Simulation summary

## amorphous HfO2 with 6.7 OH per nm², carrying the product of Ru(dmbd)(CO)3 → Ru(dmbd)(CO)2* + CO, reaction Ru(dmbd)(CO)2* + H2 → Ru(dmbd)(CO)(H2)* + CO, 1.19 nm² cell, gas at 10 Pa
transition-state theory on ωB97M-V//r²SCAN+rVV10 results
remark: not checked against measurements; a higher saddle may lie on the way; one patch of a glass that a learned potential made; the ligand could probably leave far faster unaided; the precursor's own reaction is doubtful; the saddle covers only part of the step; with estimated vibrations
log k (base 10, k in s⁻¹) for the surface reaction from the adsorbed state at 250 °C: 1.3

## clean W(110) surface, reaction MeSH → CH3S* + H* (by C-H scission; MeSH = methanethiol), 1.13 nm² cell, gas at 10 Pa
transition-state theory on optB88-vdW//r²SCAN+rVV10 results
remark: r2SCAN+rVV10 missed its lab check on sticking probabilities; with estimated vibrations
log k (base 10, k in s⁻¹) for the surface reaction from the adsorbed state at 250 °C: 6.2

## amorphous Ta2O5 with 4.7 OH per nm², reaction O-H* + MoO2Cl2 → O-MoO2Cl* + HCl at a full inhibitor layer of ethanol (bound by EtOH + OH* → C2H5O* + H2O; 4.7 per nm²), less one molecule per cell,, 1.27 nm² cell, gas at 10 Pa
transition-state theory on HSE06-D3(BJ)//r²SCAN+rVV10 results
remark: not checked against measurements; from a constrained structure, not a true saddle; one patch of a glass that a learned potential made; the products lie above the transition state; the slab has a lower form; with estimated vibrations
log k (base 10, k in s⁻¹) for the surface reaction from the adsorbed state at 400 °C: 9.2

## clean Mo(110) surface, reaction Ru(EtCp)2 → Ru(EtCp)* + EtCp* (Ru(EtCp)2 = bis(ethylcyclopentadienyl)ruthenium) at a full inhibitor layer of bis(dimethylamino)dimethylsilane (bound by SiMe2(NMe2)2 → SiC6H17N2* + ½ H2; 2.0 per nm²), 1.54 nm² cell, gas at 10 Pa
transition-state theory on optB88-vdW//r²SCAN+rVV10 results
remark: not checked against measurements; from a constrained structure, not a true saddle; the inhibitors move aside, over an unknown barrier; with estimated vibrations
log k (base 10, k in s⁻¹) for the surface reaction from the adsorbed state at 250 °C: 0.1

## amorphous Al$_2$O$_3$ surface with 7.2 OH groups per nm² after bis(tert-butylimido)bis(dimethylamido)molybdenum reacts with O-H* to form O-Mo(NtBu)2(NMe2)* and release dimethylamine, reaction Mo(NtBu)2(NMe2)* + H2 → MoH(NtBu)(NHtBu)(NMe2)*, 2.22 nm² cell, gas at 10 Pa
transition-state theory on ωB97M-V//r²SCAN+rVV10 results
remark: not checked against measurements; one patch of a glass that a learned potential made; the precursor's own reaction is doubtful; the slab has a lower form; with estimated vibrations
log k (base 10, k in s⁻¹) for the surface reaction from the adsorbed state at 250 °C: -6.0

## a-SiO$_2$ slab with 4.1 surface OH per nm², reaction O-H* + HfCp(NMe2)3 → O-Hf(C5H5)(NMe2)2* + HNMe2 (HfCp(NMe2)3 = (cyclopentadienyl)tris(dimethylamido)hafnium) at a full inhibitor layer of butylphosphonic acid (bound by BuPO3H2 + OH* → PC4H10O3* + H2O; 3.4 per nm²), 1.45 nm² cell, gas at 10 Pa
transition-state theory on HSE06-D3(BJ)//r²SCAN+rVV10 results
remark: not checked against measurements; from a constrained structure, not a true saddle; one patch of a glass that a learned potential made; the slab has a lower form; the true top may be higher; with estimated vibrations
log k (base 10, k in s⁻¹) for the surface reaction from the adsorbed state at 250 °C: -15.9

## amorphous Si3N4 with 4.3 NH2 and 4.3 NH per nm², reaction N-H* + Mo(PhEt)2 → N-Mo(PhEt)(PhEt·H)* (Mo(PhEt)2 = bis(ethylbenzene)molybdenum), 1.16 nm² cell, gas at 10 Pa
transition-state theory on rev-vdW-DF2//r²SCAN+rVV10 results
remark: this method missed its lab check on sticking probabilities; a lower path may exist; crowded by its periodic images; its edge-sharing tetrahedra may be unusually reactive; one patch of a glass that a learned potential made; the slab has a lower form; with estimated vibrations
log k (base 10, k in s⁻¹) for the surface reaction from the adsorbed state at 250 °C: -7.0

## bare TiN(100), reaction [C4H9S]* + Ru(EtCp)2 → EtCp* + [C4H9S]Ru(EtCp) (Ru(EtCp)2 = bis(ethylcyclopentadienyl)ruthenium) at a full inhibitor layer of butanethiol (bound by BuSH → C4H9S* + ½ H2; 5.6 per nm²), less one molecule per cell,, 1.78 nm² cell, gas at 10 Pa
transition-state theory on optB88-vdW//r²SCAN+rVV10 results
remark: not checked against measurements; from a constrained structure, not a true saddle; the reference layer relaxed to a lower form; with estimated vibrations
log k (base 10, k in s⁻¹) for the surface reaction from the adsorbed state at 250 °C: -31.8